- InGa₃Se₄, neutral selenium vacancy (site 2 of 4) in a sheet, calculated in a cell of 32 atoms: DFT-PBEsol (remark: doubtful) ionization energy 5.6 eV
- Sn2OFBr [Cmme], (110) surface, 10.3 Å film: DFT-PBEsol ionization energy 5.3 eV
- NaRaIrH6 [F-43m], (110) surface, 11.2 Å film: DFT-PBEsol ionization energy 4.5 eV
- CaAgAsO₄(100) surface [I4̄, #82], t_film = 5.6 Å: DFT-HSE06 ionization energy 7.4 eV
- Cd₂Zn₃S₅(100) surface [C2, #5], t_film = 8.8 Å: HISS ionization energy 6.6 eV
- Mo₂Se₃Te, neutral selenium antisite on the tellurium site in a sheet, calculated in a cell of 36 atoms: DFT-PBEsol (remark: doubtful) ionization energy 5.4 eV
- Cs₂PbF₆(112̄0) surface [P3̄m1, #164], t_film = 6.4 Å: DFT-r2SCAN ionization energy 8.3 eV
- VPt₂SSe₅ [Cm, #8], atomically thin sheet, 2 monolayers: r2SCAN+D3(BJ) (remark: doubtful) ionization energy 5.5 eV
- Ag₂HgSiSe₃Te(010) surface [Cm, #8], t_film = 16.7 Å: DFT-HSE06 ionization energy 6.1 eV
- Pb₃SnS₄(101̄0) surface [R3̄m, #166], t_film = 6.0 Å: DFT-r2SCAN ionization energy 4.4 eV
- SrPO3F [P21/c], (001) surface, 3.4 Å film: HSEsol ionization energy 7.7 eV
- LiFeAl₂O₆(010) surface [C2/m, #12], t_film = 8.4 Å: DFT-PBEsol (remark: not the ground state) ionization energy 6.4 eV
- In₃Al₂PSb₄(112̄0) surface [R3m, #160], t_film = 8.8 Å: PBEsol+D3 ionization energy 4.8 eV
- ZrTi₂Sn₂Se₁₀, neutral selenium vacancy (next to 1 Sn and 2 Ti) in a sheet, calculated in a cell of 30 atoms: DFT-r2SCAN ionization energy 5.3 eV
- CsRbY₂Se₄(112̄0) surface [P6̄m2, #187], t_film = 10.4 Å: N12-SX ionization energy 4.4 eV
- Pb6STe5 [P-3m1], (10-10) surface, 3.9 Å film: DFT (LDA) ionization energy 4.5 eV